crystal, system, theory, remark, log10 of the complex formation constant at 25 °C
ligand substitution reaction [Ru(H₂O)₆]³⁺ + C₆H₅N₃ → [Ru(C₆H₅N₃)(H₂O)₅]³⁺ + H₂O in water, "ligand, in any protonation state: benzotriazole", ωB97M-V/C-PCM//B3LYP-D4 with no outer waters, the same calculation in ωB97M-V/SMD missed its lab check, 9.9